DFT results

crystal; system; functional; remark; result
bare Mo(110) surface; "surface Mo atom (bonded to 10 Mo, and to Br of the adsorbate; level with the adsorbate-free surface's top heavy atom; one of 6 alike) beside intact adsorbed TiBr4, adsorption density 0.89 nm⁻²"; r²SCAN on r²SCAN+rVV10 geometries; "partly dissociated, with a bond stretched by over 18%; at best metastable, as a reacted form is lower"; "Mo Bader charge (ground state) 0.06 e; final-state partial charge on Mo from Bader analysis, including the charge of the core hole -0.36 e; initial-state Mo 3d5/2 CLS range over like atoms (max − min) 0.06 eV"
amorphous Si2N2O terminated with 1.7 NH2, 3.4 OH and 3.4 NH per nm²; "C atom (bonded to 3 H and Al; one of 3 alike) of intact adsorbed AlMe3, adsorption density 0.85 nm⁻²"; HSE06 ΔSCF on r²SCAN+rVV10 geometries; "not checked against measurements; one small patch, and a learned potential made the glass; the surface is metastable, as it has a lower form"; C 1s XPS chemical shift vs. gas-phase Al(CH3)3 (its C bonded to 3 H and Al) -1.59 eV
ZnO; complex of a lithium substitutional on zinc and a magnesium substitutional on zinc, charge 0, spin 1/2, about Cs symmetry, nucleus: Mg with 4 O at 1.93 to 1.97 Å, part of the defect, 3.28 Å from the atom with the most spin; PBEsol on HSE06 geometries; "another electronic state than HSE06's; the isotropic part lacks core polarization"; "²⁵Mg Fermi contact term a_iso 0.20 MHz; ²⁵Mg axial hyperfine parameter b (A∥ = a + 2b) -0.02 MHz"
amorphous mixed oxide of indium, gallium and zinc in the atomic proportions 1:1:2; "O atom (neighbours Ga at 1.88 Å (which has 5 O), In at 2.04 Å (5 O), In at 2.18 Å (4 O); 3.87 Å from the defect) at an O vacancy with one H 3.1 Å away (charge -1; as H on metal; the missing O was bonded to 1 In, 1 Ga and 2 Zn; the metals nearest to the vacant site are In at 1.7 Å, In at 2.1 Å, Zn at 2.2 Å, Ga at 2.7 Å and Zn at 3.2 Å)"; r²SCAN; "such values missed their lab check; a learned potential made the glass; metals trap two of the electrons, and in HSE06 such forms are almost never as stable as charge +1; includes a lasting rearrangement of the glass"; "¹⁷O C_Q 3.45 MHz; asymmetry parameter of the nuclear quadrupole interaction 0.57"